Q: What does PBEsol give for BaMg3Ge8O20 in Pm?
A: The volume per atom is 10.7 Å3/atom.

Q: What does SevenNet-0 (machine-learned potential) give for AlAgF6 in R-3 (remark: without LO-TO splitting)?
A: The highest phonon wavenumber at q = 0 (without LO–TO splitting) is 566 cm-1.

Q: What does DD-RSH-CAM give for Cs2UO2Cl4 (cesium uranyl tetrachloride) in C2/m (+2.25% biaxial strain in the (001) plane, other dimensions held)?
A: The computed minimum direct band gap is 7.172 eV.

Task: estimate the rev-vdW-DF2 result for VInSbF6 in P3 (spins 120° spiral).
Answer: net spin moment 0.00 μB per atom

Q: What does PET-MAD-S 1.6 (machine-learned potential) give for In2GaAs3 in C2/m (at 3 GPa)?
A: The volume per atom is 21.3 Å3/atom.

Q: What does HSE06 give for TaAg3 in P-6m2?
A: The K_0 is 117 GPa.

Q: What does PBE0 give for Cd4Zn2Se5Te in P3m1?
A: The computed minimum direct band gap is 1.409 eV.

Q: What does MACE-MPA-0 (machine-learned potential) give for CoNi2Si4 in R-3m?
A: The G_H is 29.81 GPa, the aggregate Young's modulus Y (VRH) is 83.82 GPa, the c11 is 165.5 GPa, the c12 is 147.8 GPa, the c13 is 107.5 GPa and the c33 is 299.7 GPa.